DFT results

[GGA-PBEsol] MgCdO2 in P4/mmm, no. 123: K_0 = 151 GPa